{"compound": "P4/mmm FePt(001) on Cmc21 Bi2SiO5(100)", "method": "r²SCAN+rVV10 with HSE06 band edges", "remark": "this method failed a lab check: a barrier's change between two metals on one substrate", "electron barrier [eV]": 1.36, "hole barrier [eV]": 2.37}
{"compound": "tetragonal TiH₂ (101) on rhombohedral Ba₂PCl (0001)", "method": "r²SCAN+rVV10 with HSE06 band edges", "remark": "this method failed a lab check: a barrier's change between two metals on one substrate", "electron barrier [eV]": 1.26, "hole barrier [eV]": 0.555}
{"compound": "Ca₂N/1L WSe₂", "method": "r²SCAN+rVV10 with HSE06 band edges", "remark": "this method failed a lab check: a barrier's change between two contacts, against spectra", "electron barrier [eV]": 0.633, "hole barrier [eV]": 1.12}
{"compound": "monolayer HfS2 on Ti(10-10)", "method": "r²SCAN+rVV10 with HSE06 band edges", "remark": "the sheet didn't stay whole; this method failed a lab check: a barrier's change between two contacts, against spectra", "electron barrier [eV]": 0.584, "hole barrier [eV]": 1.47}
{"compound": "monolayer ZrS3 on CuZn(110)", "method": "r²SCAN+rVV10 with HSE06 band edges", "remark": "this method failed a lab check: a barrier's change between two contacts, against spectra", "electron barrier [eV]": 0.0361, "hole barrier [eV]": 1.99}
{"compound": "delafossite PtCoO₂ (0001) on hexagonal BN (0001)", "method": "r²SCAN+rVV10 with HSE06 band edges", "remark": "this method failed a lab check: a barrier's change between two metals on one substrate", "electron barrier [eV]": 2.41, "hole barrier [eV]": 3.11}
{"compound": "tetragonal YB₄ (110) on orthorhombic Ta₃N₅ (001)", "method": "r²SCAN+rVV10 with HSE06 band edges", "remark": "this method failed a lab check: a barrier's change between two metals on one substrate", "electron barrier [eV]": 0.191, "hole barrier [eV]": 2.04}
{"compound": "antiperovskite Ti₃AlN (110) on orthorhombic Sc₂Te₃ (001)", "method": "r²SCAN+rVV10 with HSE06 band edges", "remark": "this method failed a lab check: a barrier's change between two metals on one substrate", "electron barrier [eV]": 0.162, "hole barrier [eV]": 0.166}